ZrMoS4 (space group Pm) was studied in DFT (LDA), where its N(E) within ~0.2 eV of EF equals 0.591 states/eV per atom.
Within HSE12, Ta5W3 (space group P4/mmm) is found to have a N(E) within ~0.2 eV of EF of 0.666 states/eV per atom.
Within DFT (LDA), MAX-phase niobium gallium carbide is found to have a N(E) within ~0.2 eV of EF of 0.443 states/eV per atom.
Pt2RhCu5 (space group I4/mmm) was studied in DFT (LDA), where its N(E) within ~0.2 eV of EF equals 0.872 states/eV per atom.
Within DFT-r2SCAN, Fe3PdB2 (space group Fmm2) is found to have a N(E) within ~0.2 eV of EF of 0.380 states/eV per atom, an electron spin polarization in an energy window around EF of -48.30 % and a maximum atom-resolved spin moment of 2.754 Bohr magnetons.
gamma-SrRh2As2 was studied in DFT-HSE06, where its N(E) within ~0.2 eV of EF equals 0.365 states/eV per atom.
Within optB88-vdW, ZnRuGa (space group Cmcm) is found to have a N(E) within ~0.2 eV of EF of 0.454 states/eV per atom.
PbAu2ZnGa (space group P3m1) was studied in DFT-HSE06, where its N(E) within ~0.2 eV of EF equals 0.347 states/eV per atom.
Within DFT-HSE06, Mg2WCu3 (space group P4/mmm) (on the lattice of Mg2WRh3) is found to have a N(E) within ~0.2 eV of EF of 0.330 states/eV per atom.
Within HSEsol, LaYC4 (space group Cmmm) is found to have a N(E) within ~0.2 eV of EF of 0.244 states/eV per atom.
Within DFT (LDA), CaRhSi5 (space group P4/mmm) is found to have a N(E) within ~0.2 eV of EF of 0.332 states/eV per atom.
TaHfWMo (space group F-43m) (on the lattice of TaNbWMo) was studied in MS2, where its N(E) within ~0.2 eV of EF equals 1.068 states/eV per atom and its average band velocity magnitude at EF equals 5.852 10⁵ m/s.